Calculated properties

HfFeP<sub>6</sub> in C2/m, no. 12
functional: r²SCAN
magnetization M: 0.00 μB/atom

LaAl<sub>2</sub>(10-12) surface in P6/mmm, no. 191
functional: r²SCAN
surface energy per unit area: 1.17 J/m^2

ZnBe<sub>3</sub>Te<sub>4</sub> in P-43m, no. 215
functional: r²SCAN+rVV10
magnetization M: 0.00 μB/atom

Ba<sub>2</sub>CBi(110) surface in I-42d, no. 122
functional: r²SCAN
r2SCAN molecular adsorption energy of NH<sub>3</sub>: -0.88 eV

HfZrO<sub>4</sub> in P2/c, no. 13
functional: r²SCAN
K<sub>0</sub>: 190 GPa

GeVO<sub>4</sub>(110) surface in Cmcm, no. 63
functional: r²SCAN
work function Φ: 6.49 eV

Hf<sub>2</sub>CBi<sub>2</sub> in R-3m, no. 166
functional: vdW-DF-cx
atomic volume: 21.6 Å³ per atom

AlHfTaO<sub>6</sub>(130) surface in Pbcn, no. 60
functional: r²SCAN
E<sub>vac</sub> − E<sub>VBM</sub>: 7.12 eV

NiSnSi<sub>2</sub>O<sub>6</sub> in C2/c, no. 15, neutral Sn vacancy
functional: r²SCAN+U
change in net magnetic moment per vacancy: 2 μ_B

ScZrW<sub>2</sub>MoC<sub>5</sub> in P6<sub>3</sub>mc, no. 186
functional: r²SCAN
density ρ: 9.89 g cm⁻³
energy relative to the most stable decomposition products: 62 meV/atom
atomization energy per atom: 7.33 eV/atom
electronic DOS g(E<sub>F</sub>): 0.35 per eV per atom

La<sub>4</sub>V<sub>3</sub>SiO<sub>16</sub> in P1, no. 1
functional: r²SCAN+U
modulus of rigidity: 41 GPa
Young's modulus E: 109 GPa

MoSi2-type TaNi<sub>2</sub>
functional: r²SCAN
density ρ: 12.82 g cm⁻³
atomization energy per atom: 6.04 eV/atom
electronic DOS g(E<sub>F</sub>): 0.391 per eV per atom

Na<sub>2</sub>CdSiO<sub>4</sub> in Pc, no. 7
functional: r²SCAN
atomic volume: 13.7 Å³ per atom

CaCu2ZrO4 in Pbcm
functional: r²SCAN
density ρ: 4.65 g cm⁻³
energy relative to the most stable decomposition products: 43 meV/atom
atomization energy per atom: 5.75 eV/atom

Ta<sub>3</sub>MoS<sub>6</sub> in P6<sub>3</sub>/mcm, no. 193
functional: r²SCAN+rVV10
density ρ: 7.83 g cm⁻³
energy relative to the most stable decomposition products: 25 meV/atom
atomization energy per atom: 6.11 eV/atom
electronic DOS g(E<sub>F</sub>): 0.26 per eV per atom

AuGaO2 in P42/mmc
functional: r²SCAN
density ρ: 8.46 g cm⁻³
energy relative to the most stable decomposition products: 125 meV/atom
atomization energy per atom: 4.20 eV/atom

Nb2S3 in P-6m2, (0001) surface
functional: r²SCAN
surface energy per unit area: 0.05 J/m^2

CoAl<sub>2</sub>O<sub>4</sub> spinel
functional: HSE06
magnetization M: 0.00 μB/atom

MgBe<sub>12</sub>C<sub>5</sub>N<sub>2</sub> in R-3m, no. 166
functional: r²SCAN+rVV10
K<sub>0</sub>: 203 GPa

LaB3C3 in Pm-3n
functional: G0W0@r²SCAN (with r²SCAN's spin-orbit coupling added)
theoretical lowest direct G₀W₀ quasiparticle gap including SOC: 2.46 eV
theoretical energy of the minimum direct gap above E<sub>g</sub> in G₀W₀ with SO coupling: 1.18 eV

Ba<sub>2</sub>SrAs<sub>2</sub> in P2<sub>1</sub>/c, no. 14
functional: r²SCANh
magnetization M: 0.00 μB/atom

Hf<sub>3</sub>Ti in P-6m2, no. 187
functional: r²SCAN
ΔE<sub>f</sub>: 0.04 eV/atom

CdSn<sub>4</sub>Te in P-3m1, no. 164
functional: PBEsol
density ρ: 5.66 g cm⁻³
energy relative to the most stable decomposition products: 118 meV/atom
electronic DOS g(E<sub>F</sub>): 0.23 per eV per atom

SnTe in Cmcm, no. 63
functional: rev-vdW-DF2
Wulff shape elongation: 1

Hf<sub>12</sub>Ti<sub>35</sub>Si in Amm2, no. 38
functional: r²SCAN
ΔE<sub>f</sub>: 0.00 eV/atom

Hf<sub>5</sub>Ge<sub>3</sub>B(10-10) surface in P6<sub>3</sub>/mcm, no. 193
functional: r²SCAN
work function Φ: 4.46 eV

Mg<sub>4</sub>ON<sub>2</sub> in R3m, no. 160
functional: r²SCAN+rVV10
ΔE<sub>f</sub>: -1.45 eV/atom

LiAl2SbO6 in R3
functional: r²SCAN
modulus of rigidity: 123 GPa
Young's modulus E: 303 GPa

Ba<sub>24</sub>HgHf<sub>5</sub>O<sub>34</sub>(O<sub>2</sub>) in P1, no. 1
functional: r²SCAN0
ΔE<sub>f</sub>: -2.94 eV/atom

SbPO<sub>4</sub> in P2<sub>1</sub>/m, no. 11
functional: r²SCAN+rVV10
E<sub>ST</sub> (hole): 0.49 eV
position of the hole polaron level relative to the valence band edge: 1.78 eV

CuO<sub>2</sub>(130) surface in Pnnm, no. 58
functional: r²SCAN+U+rVV10
remark: may be polar
surface energy per unit area: 0.84 J/m^2

ScNi<sub>14</sub>Si in P4/mmm, no. 123
functional: r²SCAN
ΔE<sub>f</sub>: -0.15 eV/atom